Simulation summary

Boltzmann transport at a constant relaxation time (r2SCAN's bands fitted to HSE06's, with spin-orbit coupling) run on cubic Sn2Ag3Ge3P6 (#217), temperature: 300, bands: hse06, doping: 18 finished: S (CRTA, p = 10¹⁸ cm⁻³, T = 300 K) = 624 uV/K, mc* (holes, p = 10¹⁸ cm⁻³, T = 300 K) = 0.62 mₑ, p-type Fermi surface complexity factor Nv*K* (10¹⁸ cm⁻³, 300 K) = 9.4, p-type PF_max (300 K, τ = 10 fs) = 23.9 μW/(cm K²), p-type PF_max (best axis, 300 K, τ = 10 fs) = 23.9 μW/(cm K²), thermoelectric power factor (PF) anisotropy ratio, best/worst axis, with hole doping optimised for the best axis (T = 300 K) = 1.0